Calculated properties

Compound, System, Method, Remark, Result
amorphous SiO2 with 4.1×10¹⁴ F atoms/cm², "ligand transfer F* + HBr → Br* + HF, which hands Br to a top Si atom (originally bonded to 3 O and 1 F), 1.45 nm² supercell", transition-state theory on RPBE//r2SCAN+rVV10, "r2SCAN+rVV10 missed its lab check on barriers; one patch of a glass that a learned potential made; the surface is metastable, as it has a lower form", log10 of the reaction rate per free site (s⁻¹) from the gas at 1 Torr and 150 °C -20.2; log10 of the reaction rate per free site (s⁻¹) from the gas at 1 Torr and 250 °C -15.9; log10 of the reaction rate per free site (s⁻¹) from the gas at 1 Torr and 350 °C -12.9
(0001)-oriented β-Si3N4 covered by NH2 and NH species at respective areal densities of 6.0 and 6.0 per nm², "etch step (*N)2(*NH)SiCl + H2O(g) → (*N)2(*NH)Si(OH) + HCl(g) (H2O replacing Cl), cell area 1.50 nm²", transition-state theory on r2SCAN+rVV10, this method missed its lab check on barriers; the saddle may be that of another motion, log10 of the reaction rate per free site in s⁻¹ from the gas phase at 1 Torr and 25 °C -17.4; log10 of the reaction rate per free site in s⁻¹ from the gas phase at 1 Torr and 250 °C -8.4; log10 of the reaction rate per free site in s⁻¹ from the gas phase at 1 Torr and 600 °C -3.5; base-10 logarithm of the first-order rate constant in s⁻¹ for reaction of the adsorbed reactant at 25 °C -14.2; base-10 logarithm of the first-order rate constant in s⁻¹ for reaction of the adsorbed reactant at 250 °C -2.5; base-10 logarithm of the first-order rate constant in s⁻¹ for reaction of the adsorbed reactant at 600 °C 3.8
"H-covered Si0.5Ge0.5(100) surface (2×1, 1 H on each dimer atom)", "etch step (*Ge)(*Si)(*SiH)GeH + H2O(g) → (*Ge)(*SiH)GeH(OH) + *SiH (H2O breaking the Ge-Si back bond), Ge centre, starting bond lengths Ge–H 1.54 Å, Ge–Si 2.40 Å, Ge–Si 2.46 Å, Ge–Ge 2.44 Å, 2.40 Å bond cleaved, surface area per cell 1.22 nm²", transition-state theory on r2SCAN+rVV10, this method missed its lab check on barriers; one random arrangement of the alloy, log10 of the reaction rate per free site in s⁻¹ from the gas phase at 1 Torr and 25 °C -24.1; log10 of the reaction rate per free site in s⁻¹ from the gas phase at 1 Torr and 250 °C -12.8; log10 of the reaction rate per free site in s⁻¹ from the gas phase at 1 Torr and 600 °C -6.6; base-10 logarithm of the first-order rate constant in s⁻¹ for reaction of the adsorbed reactant at 25 °C -18.7; base-10 logarithm of the first-order rate constant in s⁻¹ for reaction of the adsorbed reactant at 250 °C -6.0
Si(100)-(2×1):Cl with one Cl per dimer atom, "etch step FNO(g) → F (held as an anion, near the surface but with no covalent bond to it) + NO (near the surface, with no covalent bond to it), with none of the surface's bonds parted, where the NO is held as a cation (the first reaction of FNO near the Si-Si back bond of (*Si)2(*SiCl)SiCl), cell area 1.18 nm²", transition-state theory on HSE06-D3(BJ)//r2SCAN+rVV10 with a CCSD(T) cluster correction, r2SCAN+rVV10 missed its lab check on barriers; a lower path may exist; another bond may react more easily; the saddle may be that of another motion, log10 of the reaction rate per free site in s⁻¹ from the gas phase at 1 Torr and 25 °C 1.0; log10 of the reaction rate per free site in s⁻¹ from the gas phase at 1 Torr and 250 °C 1.3; log10 of the reaction rate per free site in s⁻¹ from the gas phase at 1 Torr and 600 °C 1.7